DFT results

The etch step (*O)3SiF + H2O(g) → (*O)2SiF(OH) + *OH (H2O breaking the Si-O back bond) on hydroxylated α-quartz SiO₂(10-10) with 7.6 vicinal silanols nm⁻² (computational cell spanning 1.31 nm² in the surface plane) was studied in r²SCAN+rVV10, where its ΔE_ZPE, adsorbed reactant to TS equals -0.10 eV, its zero-point vibrational energy (ZPVE) contribution to the transition state energy relative to isolated reactants equals 0.02 eV, its change in zero-point energy upon adsorption, before reaction equals 0.11 eV and its ZPE correction to the reaction energy (separated reactants → product) equals 0.10 eV.